monoclinic FeCo6Ga3 [P2_1/m], -1.5% uniaxial strain along [100]
functional: r2SCAN meta-GGA
theoretical electronic band gap: 0.0 eV